Computed values

| formula | space group | case | functional | result |
|---|---|---|---|---|
| RbIrS2 | R-3m | - | hybrid DFT (HSE06) | computed band gap E_g 2.30 eV |
| MgAg2SnS4 | P-42m | -2% biaxial strain in the (001) plane | hybrid DFT (HSE06) | computed direct band gap 1.694 eV; E_strained − E_unstrained 3.323 meV atom⁻¹; mean in-plane stress (negative in compression) -1.123 GPa |
| NaHCl2 | Pnnm | - | DFT (PBEsol) | atomic volume 20.8 Å³ per atom |
| CaTiV2O8 | I-4m2 | at the lattice parameters of CaZrV2O8 | DD-r2SCANH+SOC | computed band gap E_g 3.36 eV |